CH3CH2OH* → CH2CH2OH* + H* on Ru(0001) precovered with 1.3 dmpd nm⁻², 1.59 nm² cell, dmpd: 2,4-dimethylpentadienyl / r²SCAN+rVV10//rev-vdW-DF2 (remark: not checked against measurements) / ΔE of reaction with adsorbates at infinite separation: -0.23 eV
elementary step CH2CHNH2* + * → CHCHNH2* + H* on NiAl(100) with Al termination / RPBE//rev-vdW-DF2 (remark: not checked against measurements) / ΔE of reaction with adsorbates at infinite separation: -0.13 eV
cyclo[C(CF3)CHC(CF3)OSiHO]* → SiHOC(CF3)(CHC(CF3)(O))* on Ir(111) / optB88-vdW//rev-vdW-DF2 (remark: not checked against measurements) / ΔE of reaction with adsorbates at infinite separation: 0.57 eV
CH2OH* dissociation into CH2* and OH* on Rh(100) / rev-vdW-DF2 (remark: not checked against measurements) / ΔE of reaction with adsorbates at infinite separation: -0.55 eV
reaction Al(CH3CH(CH2)CH3)3F* + ZrF3* → Al(CH3CH(CH2)CH3)2F* + Zr(CH3CH(CH2)CH3)F3* on Al-terminated D023-ZrAl3(110) / RPBE//rev-vdW-DF2 (remark: this method puts whole depositions too far uphill) / ΔE of reaction with adsorbates at infinite separation: -0.41 eV